Simulation summary

r2SCAN+rVV10 run on amorphous Ta₃N₅ network, reaction Ta-N + HCl → Ta-Cl + H-N of one molecule with one Ta-N bond, product side, one reacting bond of 1.97 Å picked for a low-energy TS, attacked Ta centre bearing 5 N, departing N bearing 3 Ta at 100° and 135° to the reacting bond (remark: a learned potential made the glass; other bonds change too; the molecule falls apart with no barrier; the attacked bond doesn't fully break) finished: q_Bader(attacked Ta) = 2.59 e, Bader effective charge of the departing N atom = -1.51 e, Bader charge q of the Cl from the incoming molecule = -0.59 e, Bader effective charge of the H atom that undergoes transfer = 0.46 e